When Ca on the Al site complexed with N on the O site in sapphire (aluminium oxide) is calculated with r²SCAN, the binding energy E_b for Ca(Al)[-1] + N(O)[+1] -> (Ca(Al)-N(O))[0] (energy released on pairing) is 0.95 eV, the binding energy E_b for Ca(Al)[-1] + N(O)[0] -> (Ca(Al)-N(O))[-1] (energy released on pairing) is 0.14 eV and the binding energy E_b for Ca(Al)[-1] + N(O)[-1] -> (Ca(Al)-N(O))[-2] (energy released on pairing) is -1.08 eV. When black elemental phosphorus [Cmce] is calculated with r²SCAN+rVV10 with HSE06 band edges, the p-type doping limit above the VBM is -1.47 eV and the n-type pinning energy below the conduction band minimum is -0.95 eV. We ran r²SCAN with HSE06 band edges on a vacancy on the O sublattice in Ba3In2O6 [I4/mmm] (8g site at (0, 0.5, 0.08), under growth conditions most favorable to the defect) and found that its defect formation enthalpy with the Fermi energy at midgap is -0.99 eV. When the MgRh3Al2 (001) surface [P4/mmm] (Mg termination above Rh and, on the other side, Rh termination above Al) is calculated with r²SCAN, the avg. surface energy γ_s is 2.00 J m-2 and the directionally averaged mean tensile surface stress f is 0.9 N/m. When F on the O site in Hf7TiO16 [P1] (1a (0.35, 0.71, 0.39)) is calculated with r²SCAN with HSE06 band edges (remark: further charges may be stable), the emission linewidth at 300 K for hole capture by the 0 charge state is 0.60 eV. We ran r²SCAN on Hf on the Al site complexed with Mg on the Al site in 2H-aluminium nitride and found that its ε(+1/0) − E_v is -0.14 eV and its ε(0/-1) − E_v is 4.77 eV. We ran r²SCAN with HSE06 band edges on Mg on the Sc site in scandium orthoaluminate perovskite [Pnma] (remark: further charges may be stable) and found that its free-to-bound emission linewidth at 300 K (electron capture in charge state 0) is 0.77 eV. When the Yb2MgSi2 (100) surface [P4/mbm] (a half-occupied layer of Mg termination above Si) is calculated with r²SCAN, the mean of the two principal surface stresses (tension positive) is 0.5 N/m. When the (001) surface of PtCuIn4 [P4/mmm] (ending in Cu over 2 In) is calculated with r²SCAN, the work function φ is 4.1 eV. When the Ba2MoO5 (001) surface [P1] (O termination above Ba, O and Ba, from the bulk band edges) is calculated with HSE, the electron affinity χ is 2.1 eV. We ran r²SCAN+U on the MgNiO2 (001) surface [I4_1/amd] (MgNiO2 termination above MgNiO2) and found that its local moment on the nickel atoms nearest the surface is 1.65 μB. When N on the O site complexed with an interstitial Cu atom in α-quartz silicon dioxide is calculated with PBE0 (remark: the host may rearrange around N_O–Cu_i(-2); the host may rearrange around Cu_i(-1)), the binding energy E_b for N(O)[-1] + Cu(i)[-1] -> (N(O)-Cu(i))[-2] (energy released on pairing) is 0.40 eV. When F on O's site next to interstitial H in HfSiO4 [I41/amd] is calculated with r²SCAN (remark: some electrons of F_O–H_i(-4) may be the host's own), the metastable ε(-3/-4) − E_v is 5.79 eV. We ran r²SCAN with HSE06 band edges on an interstitial H atom in Bi10Mo3O24 [C2] and found that its ZPL (h⁺ capture at q = 0) is 2.72 eV, its Franck–Condon shift for hole capture at charge 0 is 0.91 eV, its average phonon energy for hole capture in charge state 0 is 71 meV, its classical barrier for nonradiative hole capture in charge state 0 is 0.90 eV, its emission maximum assuming radiative hole capture by a center of charge 0 is 1.81 eV and its emission linewidth at 300 K for hole capture by the 0 charge state is 0.64 eV. We ran r²SCAN with HSE06 band edges on Si on the Ga site in monoclinic monocalcium gallate (4e site (0.29, 0.61, 0.62)) and found that its ε(+1/0) − E_v is 4.83 eV and its E_c − ε(+1/0) is 0.05 eV. When the Ti3O (10-10) surface [P312] (Ti6O termination above Ti6O3) is calculated with r²SCAN, the work function φ is 3.1 eV. We ran r²SCAN on Mg on In's site next to S on P's site in zinc-blende InP [F-43m] and found that its minimum energy found with respect to the nearest pair for charge 0 and defect–defect distance 4.9 Å is 0.36 eV. We ran PBE0 on P on the Si site complexed with a vacancy on the Si sublattice in zircon-type ZrSiO4 (remark: P_Si–v_Si can rearrange into a lower defect) and found that its ε(0/-3) − E_v is 2.99 eV. We ran HSE on Na on Zr's site in monoclinic ZrO2 [P21/c] and found that its ε(+1/0) − E_v is 0.70 eV, its E_c − ε(+1/0) is 4.55 eV, its ε(0/-1) − E_v is 1.59 eV, its E_c − ε(0/-1) is 3.67 eV, its ε(-1/-3) − E_v is 1.60 eV and its E_c − ε(-1/-3) is 3.66 eV. We ran r²SCAN on the (110) surface of Y2MgCu2 [P4/mbm] (ending in half a plane of Mg over Y) and found that its E_surf is 1.2 J m-2. We ran r²SCAN with HSE06 band edges on Ni on Al's site in AgAlSeS [Cc] (remark: further charges may be stable) and found that its unpaired electron count at charge 0 is 3 and its unpaired electron count at charge -1 is 2. We ran r²SCAN with HSE06 band edges on As on Si's site in Si5O(PO4)6 [R-3] (site 6c at 0 0 0.18) and found that its ε(0/-1) − E_v is 4.11 eV and its E_c − ε(0/-1) is 3.74 eV. We ran r²SCAN on Ba on the Hf site complexed with Mg on the Hf site in m-hafnium dioxide (remark: the host may rearrange around Ba_Hf–Mg_Hf(-2)) and found that its metastable ε(-1/-2) − E_v is 0.39 eV and its metastable ε(-2/-3) − E_v is 1.71 eV. We ran r²SCAN+rVV10 on the La8SnBi5 (101) surface [I-4] (Bi termination above LaBi and, on the other side, La termination above Bi and 2 La) and found that its avg. surface energy γ_s is 0.97 J m-2 and its directionally averaged mean tensile surface stress f is 0.4 N/m. When a vacancy on the Te sublattice in diindium pentatelluride(I) (4a (0.49, 0.27, 0.74)) is calculated with HSE (remark: further charges may be stable), the ε(+2/0) − E_v is 0.10 eV, the E_c − ε(+2/0) is 1.43 eV, the ε(0/-2) − E_v is 1.17 eV and the E_c − ε(0/-2) is 0.36 eV. We ran r²SCAN with HSE06 band edges on Li on the Sr site in Sr2MgTeO6 [C2/m] and found that its zero-phonon line for electron capture in charge state 0 is 3.51 eV, its relaxation energy for electron capture in charge state 0 is 1.16 eV, its average phonon energy ⟨ħω⟩ for electron trapping at a defect of charge 0 is 57 meV, its Huang–Rhys factor (lower bound) for electron capture in the 0 charge state is 20.3, its classical barrier for nonradiative electron capture in the 0 charge state is 1.19 eV and its emission peak energy for radiative electron capture in charge state 0 is 2.35 eV. When a randomly substituted solid solution of Hf(Se1−xOx)2 (x = 0.074) [P-3m1] is calculated with HSE (remark: The cell didn't keep the structure that is given, since its atoms moved up to 0.9 Å from their sites, so its values are those of a distorted form), the M-point conduction band edge relative to the VBM is 1.43 eV. We ran r²SCAN on a randomly substituted solid solution of PtxPd1−xS (x = 0.5) [P4_2/m] and found that its average Pt–S bond length is 2.34 Å and its average Pd–S bond length is 2.35 Å. When a Ta interstitial in wolframite indium orthotantalate is calculated with HSE (remark: further charges may be stable), the ε(+5/+3) − E_v is 3.08 eV, the E_c − ε(+5/+3) is 2.22 eV, the ε(+3/+2) − E_v is 3.96 eV, the E_c − ε(+3/+2) is 1.34 eV, the ε(+2/+1) − E_v is 4.01 eV and the E_c − ε(+2/+1) is 1.29 eV. When N on S's site in sulvanite Cu3NbS4 [P-43m] is calculated with HSE, the ε(0/-1) − E_v is 0.72 eV and the E_c − ε(0/-1) is 1.91 eV. We ran r²SCAN on the Ga2Al3O8 (001) surface [C2/m] (Ga termination above 4 O) and found that its work function φ is 8.8 eV. We ran r²SCAN on a random alloy of V0.5Mn0.5B2 [P6/mmm] and found that its mixing enthalpy is 32.3 meV/atom, its enthalpic interaction parameter is 0.388 eV per shared site, its theoretical density is 5.26 g/cc and its excess volume relative to Vegard's law is 0.5 %.